Calculated properties

LaV3O9 in C222_1, free holes by HSE06 + spin-orbit coupling => thermopower at 300 K for a doping level of 1e+18 cm⁻³ 706 μV/K, thermopower at 300 K for a doping level of 1e+19 cm⁻³ 508 μV/K, thermopower at 300 K for a doping level of 1e+20 cm⁻³ 311 μV/K, thermopower at 300 K for a doping level of 1e+21 cm⁻³ 124 μV/K